Computed values

Mg2Ir5B2As (P4/mbm, #127), r2SCAN-relaxed structure by hybrid DFT (HSE06) => average carrier speed at the Fermi level 6.79 ×10⁵ m/s
KAu5 (P6/mmm, #191), r2SCAN-relaxed structure by r2SCAN with spin–orbit coupling => average carrier speed at the Fermi level 10.2 ×10⁵ m/s
Ta3Ge (I-4), r2SCAN structure by LAK => average carrier speed at the Fermi level 1.94 ×10⁵ m/s
Bi2Nb3S6 (P63/mcm, #193), r2SCAN-relaxed structure by DFT (r2SCAN) => average carrier speed at the Fermi level 4.14 ×10⁵ m/s
YMgPd (P-62m, #189), r2SCAN-relaxed structure by r2SCAN with spin–orbit coupling => average carrier speed at the Fermi level 3.78 ×10⁵ m/s
NbNiB2 (Pnma, #62), r2SCAN-optimized geometry with lattice parameters b < a < c by r2SCAN with spin–orbit coupling => average carrier speed at the Fermi level 3.90 ×10⁵ m/s
Pd5HgP (P4/mmm, #123), r2SCAN-relaxed structure by DFT (r2SCAN) => average carrier speed at the Fermi level 6.62 ×10⁵ m/s
V3GeC (Cmcm, #63), at the r2SCAN equilibrium geometry, lattice constants ordered a < c < b by r2SCAN with spin–orbit coupling => average carrier speed at the Fermi level 2.93 ×10⁵ m/s
ZrCu2P2 (P-3m1, #164), r2SCAN-relaxed structure by hybrid DFT (HSE06) => average carrier speed at the Fermi level 7.31 ×10⁵ m/s
L21 Au2ZrIn, r2SCAN-relaxed structure by DFT (r2SCAN) => average carrier speed at the Fermi level 8.38 ×10⁵ m/s
Na2CdPb (F-43m, #216), r2SCAN-relaxed structure by LAK => average carrier speed at the Fermi level 7.74 ×10⁵ m/s
Pt3Al (Pm-3m, #221), r2SCAN-relaxed structure by DFT (r2SCAN) (remark: the lattice has imaginary phonons at 295 K in one or more functionals) => average carrier speed at the Fermi level 4.58 ×10⁵ m/s